Computed values

When Sr$_2$TaNb$_4$CO$_8$ (Imma, no. 74) (two dopants in close proximity) is calculated with optB88-vdW (remark: doubtful: it includes the strain energy of another functional's geometry), the defect–defect interaction energy (negative if attractive) is 1.177 eV. We ran PBEsol on YNi2CuGa4 (R-3m) and found that its bulk elastic modulus is 113 GPa. We ran rev-vdW-DF2 on Sb substituting for Ir in Y2Ir2O7 (Fd-3m) (1 in 8) (remark: doubtful: it includes the strain energy of another functional's geometry) and found that its substitution energy is -0.71 eV. When the (11-20) face of ordered In$_{0.75}$Ga$_{0.25}$Te (R-3m, no. 166) (10.7-Å-thick slab) is calculated with HISS (remark: doubtful: the smearing may have much effect on the result), the calculated band gap E$_g$ is 0.00 eV. We ran PET-MAD-S 1.6 (machine-learned potential) on TaV$_5$W$_4$ (P4/mmm, no. 123) and found that its bulk elastic modulus is 196 GPa. We ran PET-OMAD-S (machine-learned potential) on substitutional Ge on the Sn site in Nb$_6$FeSn$_2$ (P31m, no. 157) (1-in-6 replacement) and found that its substitution energy is -0.91 eV. When HfZn3Al2Ga (C2/m) is calculated with r2SCAN, the bulk elastic modulus is 88 GPa. When ScFeRuCP (Cmc21) is calculated with PET-OMat-S (machine-learned potential), the E$_{form}$ is -0.65 eV atom⁻¹. We ran HSE06 on a neutral native N interstitial in MgHf$_4$N$_5$ (I4/m, no. 87) (cell size N$_{atoms}$ = 30) and found that its density of states within about 0.4 eV of the Fermi energy is 0.150 states/eV per atom. When the (11-20) surface of In2Al3P3Sb2 (R3m) (4.2 Å film) is calculated with LDA, the calculated band gap E$_g$ is 1.69 eV. We ran TM on a neutral missing In atom in Hf$_5$In$_3$ (P6$_3$/mcm, no. 193) (cell size N$_{atoms}$ = 32) and found that its density of states within about 0.4 eV of the Fermi energy is 0.926 states/eV per atom. When Cs$_3$H$_2$F (I4/mmm, no. 139) is calculated with TM, the electron band mass is 0.57 m_0.